Task: estimate the r²SCAN ΔSCF on r²SCAN+rVV10 geometries result for a Cl atom (bonded to Hf of the surface; accepting an H bond from O) of reacted SiMe2Cl2 (split into C2H6ClSi (on Hf and O) and Cl (on Hf)) on hydroxyl-covered monoclinic HfO$_2$($\bar{1}$11) with OH densities of 2.3 nm⁻² (terminal) and 2.3 nm⁻² (bridging) (adsorbate coverage of 0.76 per nm²) (remark: not checked against measurements; other products may be lower).
Answer: core-level Cl 2p3/2 binding-energy shift (relative to Cl bonded to Si in gaseous SiMe2Cl2) -2.91 eV, initial-state part of the Cl 2p3/2 shift (relative to Cl bonded to Si in gaseous SiMe2Cl2) -1.42 eV and final-state (screening) part of the Cl 2p3/2 shift (relative to Cl bonded to Si in gaseous SiMe2Cl2) -1.49 eV

Task: estimate the PBEsol ΔSCF on r²SCAN+rVV10 geometries result for a Cl atom (in Cl2Sn; bonded to Sn; one of 2 alike) of the adsorbed product of the step O-H* + O-SnCl3* → (O)2SnCl2* + HCl (earlier: SnCl4 binds at O-H and loses Cl as HCl) on a-SiO$_2$ (4.1 OH/nm²) (adsorbate coverage of 0.69 per nm²) (remark: not checked against measurements; one small patch, and a learned potential made the glass; the surface is metastable, as it has a lower form; the product may have lower forms).
Answer: core-level Cl 2p3/2 binding-energy shift (relative to Cl bonded to Sn in gaseous SnCl4) -0.68 eV

Q: What does PBEsol ΔSCF on r²SCAN+rVV10 geometries give for a Cl atom (in AlCl2; bonded to Al) of the adsorbed product of the step O-H* + AlCl3 → O-AlCl2* + HCl on hydroxylated β-Ga2O3(010), with 5.8 terminal OH and 5.8 bridging OH per nm² (coverage 0.73 per nm²) (remark: not checked against measurements; the product may have lower forms)?
A: The core-level Cl 2p3/2 binding-energy shift (relative to Cl bonded to Al in gaseous AlCl3) is -3.07 eV.